{"formula": "W5Mo3", "sg": "Im-3m", "xc": "EAM (force field)", "volume [Å^3/atom]": 15.9}
{"formula": "In2BC2", "sg": "I4/mmm, tetragonal", "xc": "PET-OMat-S (machine-learned potential)", "volume [Å^3/atom]": 13.9}